| compound | case | functional | remark | isotropic hyperfine interaction constant of the ¹⁷O nucleus [MHz] | principal ¹⁷O HFCC (smallest in magnitude) [MHz] | principal ¹⁷O HFCC (middle in magnitude) [MHz] | largest-magnitude principal value of the ¹⁷O hyperfine tensor [MHz] |
|---|---|---|---|---|---|---|---|
| amorphous In-Ga-Zn oxide (In:Ga:Zn = 2:1:2) | O atom (neighbours In at 2.12 Å (which has 5 O), In at 2.13 Å (5 O), In at 2.27 Å (4 O); 4.45 Å from the defect) at an O vacancy holding one H (charge 0; as H on metal; the missing O was bonded to 1 In and 3 Zn; nearest metals Zn at 1.8 Å, Zn at 2.3 Å, Zn at 2.3 Å, In at 3.1 Å and Zn at 3.6 Å) | DFT (r2SCAN) | not checked against measurements; a learned potential made the glass; this form is never the stable one in HSE06 | -64.3 | -51.4 | -51.6 | -89.8 |
| Ga-Zn-O in the amorphous phase (Ga:Zn at. ratio 5:1) | O atom (neighbours Ga at 1.84 Å (which has 4 O), Ga at 1.86 Å (3 O), Zn at 2.00 Å (4 O); 2.42 Å from the defect) at an O vacancy holding one H (charge 0; as H on metal; the missing O was bonded to 2 Ga and 1 Zn; nearest metals Ga at 1.8 Å, Zn at 2.0 Å, Ga at 2.2 Å, Ga at 2.6 Å and Ga at 2.8 Å) | DFT (r2SCAN) | not checked against measurements; a learned potential made the glass; it may ionize in a larger cell; this form is never the stable one in HSE06 | -45.8 | -36.2 | -36.5 | -64.7 |
| amorphous InGaZnO4 (cooled at 270 K/ps) | O atom (neighbours Ga at 1.83 Å (which has 3 O), In at 2.05 Å (4 O), In at 2.15 Å (6 O); 3.7 Å from the defect) at an O vacancy holding one H (charge 0; as H on metal; the missing O was bonded to 2 In and 1 Ga; nearest metals In at 2.0 Å, In at 2.1 Å, Ga at 2.2 Å, Ga at 3.4 Å and In at 3.5 Å) | HSE06 on r²SCAN geometries | not checked against measurements; a learned potential made the glass; the structure isn't a minimum in HSE06; this form is never the stable one in HSE06 | -44.0 | -29.6 | -30.1 | -72.3 |
| a-Ga2O3 | O atom (neighbours Ga at 1.87 Å (which has 4 O), Ga at 1.88 Å (4 O), Ga at 1.89 Å (3 O); 3.6 Å from the defect) at an O vacancy holding one H (charge 0; as H on metal; the missing O was bonded to 3 Ga; nearest metals Ga at 1.9 Å, Ga at 2.1 Å, Ga at 2.3 Å, Ga at 3.1 Å and Ga at 3.1 Å) | DFT (r2SCAN) | not checked against measurements; a learned potential made the glass; this form is never the stable one in HSE06 | -100 | -91.0 | -92.0 | -118 |
| In-Ga-O in the amorphous phase (In:Ga at. ratio 1:5) | O atom (neighbours Ga at 1.83 Å (which has 4 O), Ga at 1.85 Å (3 O), Ga at 2.02 Å (5 O); 3.01 Å from the defect) at an O vacancy (charge +1; the missing O was bonded to 3 Ga; nearest metals Ga at 1.9 Å, Ga at 2.0 Å, Ga at 2.4 Å, Ga at 2.9 Å and In at 3.7 Å) | DFT (r2SCAN) | not checked against measurements; a learned potential made the glass; this form is never the stable one in HSE06 | -30.8 | -21.7 | -22.0 | -48.8 |
| Ga-Zn-O in the amorphous phase (Ga:Zn at. ratio 2:1) | O atom (neighbours Ga at 1.81 Å (which has 4 O), Ga at 1.85 Å (3 O), Zn at 1.99 Å (4 O); 3.6 Å from the defect) at an O vacancy holding one H (charge 0; as H on metal; the missing O was bonded to 2 Ga and 1 Zn; nearest metals Ga at 1.7 Å, Ga at 1.9 Å, Zn at 2.0 Å, Zn at 3.1 Å and Ga at 3.3 Å) | HSE06 on r²SCAN geometries | not checked against measurements; a learned potential made the glass; it may ionize in a larger cell; this form is never the stable one in HSE06 | -106 | -98.0 | -98.0 | -121 |
| In-Ga-O in the amorphous phase (In:Ga at. ratio 1:2) | O atom (neighbours Ga at 1.91 Å (which has 4 O), Ga at 1.96 Å (5 O), In at 2.15 Å (4 O); 5.92 Å from the defect) at an O vacancy holding one H (charge 0; as H on metal; the missing O was bonded to 3 Ga; nearest metals Ga at 1.6 Å, Ga at 2.2 Å, Ga at 2.6 Å, Ga at 2.8 Å and Ga at 3.1 Å) | LAK on r²SCAN geometries | not checked against measurements; a learned potential made the glass; this form is never the stable one in HSE06 | -53.7 | -40.4 | -40.9 | -79.9 |